Simulation summary

compound	space group	functional	result	measured
LiMg₂TcN₄	Pna2₁	HSE06 hybrid DFT	calculated smallest direct gap 3.24 eV	-
TlBAs₂	I4̄2d	HSE06 hybrid DFT	calculated smallest direct gap 0.63 eV	-
Li₂GeI₄	P3̄m1	HSE06 hybrid DFT	calculated smallest direct gap 2.96 eV; calculated band-gap energy (incl. SOC) 2.51 eV	-
CsSrHTe	P6̄m2	HSE06 hybrid DFT	calculated smallest direct gap 2.84 eV	-
RhSbAs	P2₁/c	HSE06 hybrid DFT	calculated smallest direct gap 0.78 eV	band gap = 0.4 eV (ceramic, 300 to 500 K, approximate thermal gap, sintered sample, resistivity vs temperature)
Be₂ZnP₂	R3m	r2SCAN meta-GGA	calculated smallest direct gap 1.71 eV	-
Ba4N2Te	P2/m	r2SCAN+rVV10	calculated smallest direct gap 0.60 eV	-
Y2(CO3)3	Cm	HSE06 hybrid DFT	calculated smallest direct gap 6.75 eV; ρ_calc 3.59 g/cm^3; formation energy with respect to competing phases 66 meV atom⁻¹	-